Calculated properties

| Compound | Case | Theory | Si-Cl internuclear distance for the bond formed in going from reactants to products [Å] | Mayer bond index of the Si-Cl bond that the reaction creates |
|---|---|---|---|---|
| product complex of the gas-phase ligand exchange TiH(N(CH3)2)2Cl + SiH4 → TiH2(N(CH3)2)2 + SiH3Cl | total electron spin 0 | ωB97X-D3(BJ) | 2.13 | 1.03 |